DFT results

TaInCl8 in P2, no. 3 was studied in PBEsol0, where its calculated bandgap energy equals 4.51 eV.
A two-dimensional structure of ReMoNb2SeS7 (in-plane strain: -1.5%, biaxial) was studied in GFN1-xTB (tight binding), where its average DOS within approximately ±0.2 eV of the Fermi level equals 0.455 states/eV per atom, its energy relative to the unstrained structure equals 3.624 meV/atom and its mean in-plane stress (σ_xx + σ_yy)/2 (negative in compression) equals -1.365 N/m.